Computed values

ωB97M-V/SMD//B3LYP-D4 gives the solution-phase reaction H2O2 + GeHF2(GeH3) → H2O + GeF2(OH)(GeH3) (solvent: water) (undissociated species, c = 1 mol/L, pure H2O as implicit solvent only) (remark: checked against only a few measurements) a Gibbs energy of reaction at 25 °C of -386.0 kJ/mol and an electronic energy of reaction of -400.5 kJ/mol.